First-principles data

crystal & space group & system & method & integrated spin density summed over all C sites [electrons] & integrated spin density summed over all F sites [electrons] & integrated spin density summed over all P sites [electrons] & integrated spin density summed over all Si sites [electrons] \\
\hline
4H-SiC & P63mc & F on C's site next to P on C's site, 4H polytype, charge +1, spin 1/2, on the quasi-cubic site of C and the quasi-cubic site of C, about C1 symmetry & PBEsol on HSE06 geometries & 0.28 & 0.05 & 0.02 & 0.65 \\